Ti4IrZn (space group P4/mmm) by PET-OMat-S (machine-learned potential) (remark: without LO-TO splitting) -> ω_max(Γ) 322 cm⁻¹
TaCu2Al (space group P4/mmm), in the TaRh2Al lattice by r²SCAN (remark: without LO-TO splitting) -> ω_max(Γ) 268 cm⁻¹
BaSrCa2O2Te2 (space group P3m1) by r2SCAN+D3(BJ) (remark: without LO-TO splitting) -> ω_max(Γ) 557 cm⁻¹
Cd3BeS2Te2 (space group P3m1), external pressure of 6 GPa by PET-MAD-S 1.6 (machine-learned potential) (remark: without LO-TO splitting) -> ω_max(Γ) 607 cm⁻¹